the aqueous-phase H2O2 oxidation of the Si(OH)2F-SiH3 cluster model of Si at its Si-Si bond (multistep oxidation in 1 M etchant with 3 extra explicit solvent waters) was studied in r2SCAN-D4/SMD//B3LYP-D4 (remark: this method missed its lab check), where its free energy of activation ΔG_act (25 °C, max. rise from reactants or any prior minimum) equals 38.8 kJ mol⁻¹ and its log10 of the per-bond transition state theory rate in s⁻¹ at 25 °C in 1 M etchant equals 6.0.
the H adatom on free-standing monolayer SnSe (puckered) was studied in dielectric-dependent range-separated hybrid r2SCAN (remark: one charge is never the lowest in HSE06 (negative U); such values missed their lab check), where its E(+/0) - E_VBM equals 1.22 eV, its E_CBM - E(+/0) equals 0.97 eV, its Fermi-level position of the +1/0 charge-state transition, with the vacuum level as zero equals -3.86 eV, its E(0/−) - E_VBM equals 0.94 eV, its E_CBM - E(0/−) equals 1.25 eV and its Fermi-level position of the 0/-1 charge-state transition, with the vacuum level as zero equals -4.14 eV.